Computed values

CaF2-type PtAl$_2$, (110) slab, 8.4 Å thick layer
functional: PBE
average distance from each atom to its closest neighbor: 2.522 Å
slab thickness between the outermost nuclei: 6.141 Å
minimum distance between any two atoms: 2.521 Å

In2Ga2AlP5 (Imm2)
functional: PET-OMat-S (machine-learned potential)
bulk modulus B: 70 GPa

cubic PdSe$_2$, (001) slab, 12.4 Å thick layer
functional: MACE-MPA-0 (machine-learned potential)
γ$_{surf}$: 0.19 J/m²

ZnP2O6 (C2/c), (001) surface, 7.1 Å film
functional: PBE
γ$_{surf}$: 0.98 J/m²

cubic Cu$_3$N
functional: LDA
computed E$_{LUMO}$ − E$_{HOMO}$: 0.127 eV

zinc blende AlAs (F$\bar{4}$3m), Hg$_{\mathrm{Al}}$, on 1 of 27 sublattice sites
functional: PBE
remark: doubtful
net spin magnetization integrated over the cell: 0.222 Bohr magnetons
highest spin moment of any atom: 0.012 Bohr magnetons

KF (Fm-3m), (001) surface, 10.8 Å film
functional: TPSS
conduction band minimum below the vacuum level: 0.64 eV

ordered In$_{0.5}$Al$_{0.5}$Sb (P3m1), (11$\bar{2}$0) slab, 8.9 Å thick layer
functional: LDA
conduction band minimum below the vacuum level: 4.12 eV

FeTeS (Pmn2$_1$)
functional: PBEsol
cell parameter a: 3.610 Å
cell length b: 4.776 Å
lattice parameter c: 5.773 Å
D$_{calc}$: 7.189 g/cm³
average distance from each atom to its closest neighbor: 2.329 Å
minimum distance between any two atoms: 2.266 Å

theta-Al2O3 (C2/m), (100) surface, 22.9 Å film
functional: LDA
computed E$_{gap}$: 4.31 eV
observed: bulk Al2O3 (θ, C2/m): band gap 7.4 eV

ZnSnO$_3$ (C2/m), (001) slab, 22.9 Å thick layer
functional: WC
conduction band minimum below the vacuum level: 6.08 eV

GeSiO$_3$ (R$\bar{3}$), isolated sheet, layer count 2
functional: GLLB-SC
hole effective mass (harmonic mean over directions): 1.175 m₀